compound & space group & system & method & result & experiment \\
\hline
tetragonal InMg2Rh3 & P4/mmm & in the Rh3Zn2In lattice & PBEsol & elastic constant C33 289.8 GPa; elastic constant C44 110.0 GPa; isotropic Poisson ratio (VRH) 0.298; aggregate compressional wave velocity VP 5.855 km s⁻¹; isotropic aggregate VS 3.140 km s⁻¹; θD from elastic constants 431.7 K & - \\
monoclinic Au6MnTa & C2/m & - & HSE06 & calculated energy gap 0.00 eV & - \\
Mn3Si & Fm-3m & +0.5% biaxial strain in the (001) plane & MACE-MPA-0 (machine-learned potential) & elastic strain energy 0.355 meV/atom; average in-plane stress (tensile positive) 1.042 GPa & - \\
cubic Co2MgSi & Fm-3m & - & HSE06 & atomic volume 11.1 Å³ per atom & - \\
monoclinic C2H6Hg & P2_1/c & external pressure of 2 GPa & rVV10 & electron band mass 0.85 mₑ & - \\
monoclinic HfSe3TeV & Pm & in the HfTaSe3Te lattice & r2SCAN+rVV10 & DOS within ~0.4 eV of EF 0.409 states/eV per atom; spin polarisation near the Fermi level 63.72 %; largest single-site spin moment (m_max) 1.661 μ_B & - \\
trigonal Br6Ca2Pb & P-31m & - & LDA & formation energy -1.97 eV per atom & - \\
beta-MoGe2 & I4/mmm & -2.4% biaxial strain in the (100) plane & MS2 & calculated energy gap 0.00 eV & unstrained MoGe2 (phase not stated): band gap 0 eV (metallic, no gap) \\
monoclinic LaNbO6Pb2 & C2/m & - & HSE06 & calculated direct gap Eg,dir 3.188 eV & - \\
HfTa2Ge2 & P4/mbm & - & optB88-vdW & DOS within ~0.2 eV of EF 0.267 states/eV per atom & - \\
hexagonal AgGa2Mg6 & P-62m & in the Mg6CuGa2 lattice & HSE06 & DOS within ~0.2 eV of EF 0.311 states/eV per atom & - \\
hexagonal CrNiSb2 & P6_3/mmc & in the NiWSb2 lattice & LDA+SOC & total magnetic moment per atom 0.60 μB per atom & - \\